DFT results

tetragonal ordered Hf0.5Zr0.5O2 in #115 (uniaxial strain ε = +1% along [001]) was studied in PBE, where its static dielectric constant equals 175.6. In the lab, Hf0.5Zr0.5O2 (alloy, Pca21) shows a static permittivity of 33.66 (at 100 kHz, 12 nm ALD ferroelectric film between TiN electrodes, annealed at 500 °C, from butterfly-shaped voltage sweep, capacitance-voltage). orthorhombic ordered Cd0.5Zn0.5SnSb2 in #40 was studied in MACE-MPA-0 (machine-learned potential), where its formation energy equals -0.02 eV/atom. hexagonal O2Si in #180 (uniaxial strain ε = +2% along [0001]) was studied in r2SCAN, where its energy relative to the unstrained cell equals 1.791 meV/atom and its uniaxial stress, positive in tension equals 2.210 GPa. Li2NbTaO6 in R-3 was studied in PBE, where its density equals 5.870 g/cm³, its mean distance to the nearest neighbour equals 1.998 Å, its lattice constant a equals 5.210 Å, its lattice constant c equals 13.85 Å and its mean distance from the Ta site to its 6 nearest neighbours equals 1.999 Å.